Calculated properties

compound  system  method  remark  NQCC C_Q for ¹⁷O [MHz]
a-InGaZnO4  O atom (bonded to 1 Ga and 2 Zn; to 1 Ga and 3 Zn without the defect; 3.87 Å from the defect) at an O vacancy (charge 0; the missing O was bonded to 1 In, 1 Ga and 2 Zn; nearest metals Ga at 1.7 Å, Zn at 1.8 Å, Zn at 2.3 Å, In at 2.4 Å and Zn at 3.2 Å)  LAK on r²SCAN geometries  such values missed their lab check; a learned potential made the glass  5.10